Simulation summary

Task: estimate the ωB97X-D3(BJ) result for gaseous MgHCl (name: chlorohydridomagnesium).
Answer: Mg Hirshfeld charge 0.61 e, H Hirshfeld charge -0.23 e and Cl Hirshfeld charge -0.38 e

Q: What does CCSD(T)//ωB97X-D3(BJ) give for the gas-phase DEA reaction SiHBr₂ + e⁻ → SiHBr⁻ + Br (remark: not checked against measurements)?
A: The thermochemical onset at 0 K is 1.27 eV.

Q: What does scalar-relativistic CCSD(T) give for an isolated Br⁰–Ag⁰ atom pair (lowest electronic state found, relative to the separate atoms) (remark: not checked against measurements)?
A: The E_int at R = 1 Å is 183.2 eV, the E_int at R = 1.1 Å is 113.1 eV, the E_int at R = 1.2 Å is 70.79 eV, the E_int at R = 1.3 Å is 44.58 eV, the E_int at R = 1.4 Å is 27.87 eV and the E_int at R = 1.5 Å is 16.99 eV.

Task: estimate the HSE06 ΔSCF on r²SCAN+rVV10 geometries result for a C atom (in C2F3O2; bonded to 3 F and C) of reacted CF3COOH (split into C2F3O2 (on Hf) and H (on O)) on hydroxylated (1̄11) surface of monoclinic HfO₂ with 2.3 terminal and 2.3 bridging OH groups per nm² (coverage 0.76 per nm²) (remark: its lab check passed, but had no case like this; other products may be lower).
Answer: C 1s core-level binding energy (CLBE, from the surface's pre-adsorption vacuum level, aligned to one measured peak) 298.00 eV

Task: estimate the ωB97M-V/SMD//B3LYP-D4 result for Si-Ge bond oxidation in an aqueous medium with HO₂⁻ as the oxidant (SiGe represented by a Si(GeH₃)₃-GeH₃ cluster) (3 further explicit waters, etchant at 1 mol/L, multistep oxidation) (remark: this method missed its lab check; ωB97M-V's barriers for Ge and SiGe are far above those from measured etch rates).
Answer: overall free-energy barrier ΔG‡ (25 °C, largest climb from the reactants or any earlier minimum) 71.1 kJ/mol, decadic logarithm of the Eyring–Polanyi rate per bond in s⁻¹ at 25 °C with etchant at 1 mol dm⁻³ 0.3 and log k2 (Eyring, per bond, k2 in M⁻¹ s⁻¹, 25 °C, infinite dilution) 0.3

Q: What does HSE06-D3(BJ)//r²SCAN+rVV10 give for the reaction SiH2Cl* → SiHCl* + H* (decomposition of an adsorbed fragment; the group's H moves to a surface Si atom that is three or more bonds from its site, and its Si atom bonds to a surface Si atom that is two bonds from its site) at the two atoms of one dimer (Ge-SiH2Cl and Ge-Cl) on Si(001)-(2×1) with no spectator adsorbates around the reaction site (2.36 nm² cell) (remark: r2SCAN+rVV10 missed its lab check on barriers; a lower path may exist; other bonds change too)?
A: The energy barrier is 1.58 eV and the reverse barrier is 2.44 eV.

Q: What does HSE06 hybrid DFT give for H at an interstitial site in amorphous In-Zn oxide (In:Zn = 1:3 at. ratio) (153-atom sample no. 2, Fermi level at the conduction band minimum, against ½H2) (remark: a learned potential made the glass; not checked against measurements)?
A: The E_form (q = +1, most stable site) is -1.44 eV and the formation energy at the energetically preferred site for net charge -1, taking only the hydride form for the -1 state is 1.03 eV.

Q: What does ωB97M-V//ωB97X-D3(BJ) give for the gas-phase reaction SbHF₂⁻ → SbHF⁻ + F (remark: not checked against measurements)?
A: The dissociation energy (T = 0 K) is 4.33 eV.

Q: What does PBE0-D3(BJ)//ωB97X-D3(BJ) give for gaseous Al(OH)2 (name: dihydroxoaluminium) (remark: not checked against measurements)?
A: The ionisation energy (vertical) is 8.30 eV, the vertical EA is 1.06 eV, the adiabatic EA is 1.32 eV and the VDE of the anion is 1.68 eV.

Q: What does LAK on r²SCAN geometries give for the metal with the most spin at an O vacancy (charge +1) in amorphous InGaZnO₄ generated with a cooling rate of 270 K/ps (remark: not checked against measurements; a learned potential made the glass; the isotropic part lacks core polarization; such forms are almost never the stable ones; most sites may ionize in a larger cell; some sites aren't minima in HSE06)?
A: The isotropic ¹¹⁵In hyperfine coupling (mean over 13 sites where that is In) is 2942 MHz, the minimum isotropic ¹¹⁵In hyperfine coupling constant among 13 sites where that atom is In is 1373 MHz, the isotropic hyperfine coupling constant (hfcc) of indium-115, maximum for the 13 sites in which that atom is indium is 5251 MHz, the scatter (1σ) of the isotropic ¹¹⁵In hyperfine coupling (over 13 sites where that is In) is 1325 MHz, the isotropic ¹¹⁵In hyperfine coupling (mean over the 9 sites where it's bonded to 4 O) is 2958 MHz and the isotropic ¹¹⁵In hyperfine coupling (mean over the 3 sites where it's bonded to 5 O) is 3173 MHz.

Q: What does RPBE on r²SCAN geometries give for the recoil ejection of SiHF from the surface of (2×1)-reconstructed Si(100) surface with one H per dimer atom, to which 0.8 HF per nm² are then added (kick along the outward normal to the group SiHF as a whole, which has 2 Si-Si bonds to the surface and whose Si lies 1.34 Å below the highest atom, 1.18 nm² cell at 0 K) (remark: the same calculation in r2SCAN missed its lab check on differences between elements' cohesive energies)?
A: The neutral SiHF removal energy at frozen geometry is 3.70 eV.

Q: What does LAK on r²SCAN geometries give for an O atom (bonded to 2 Ga and 2 Zn; to 1 Ga and 2 Zn without the defect; 2.74 Å from the defect) at interstitial H (charge -1; as H on metal; nearest metals Zn at 1.6 Å, Zn at 1.7 Å, Zn at 2.7 Å, Zn at 3.0 Å and Zn at 3.0 Å) in amorphous oxide with a metal composition of In:Ga:Zn = 1:3:6 (remark: such values missed their lab check; a learned potential made the glass; usually not the lowest form at this charge)?
A: The ¹⁷O NMR quadrupolar coupling parameter C_Q is -2.76 MHz.